First-principles data

Crystal & Space group & observed & Theory & Result \\
\hline
Ba3V4O12 & No. 35 & - & r2SCAN+U & magnetic moment 0.00 μB/atom \\
AuIn & P63/mmc & AuIn (phase not stated): formation enthalpy -10.8 kcal/mol (298.15 K) & r²SCAN & formation energy -0.28 eV/atom \\